Simulation summary

We ran BLYP on calcite-type GaBO3 (space group R-3c) and found that its theoretical least direct gap is 3.53 eV.
We ran PBE0 on cadmium thiogallate (Ga2CdS4) (structure from r2SCAN relaxation) and found that its theoretical least direct gap is 3.97 eV. Experimentally, Ga2CdS4 (I-4) has a smallest direct gap of 3.44 eV (optical absorption).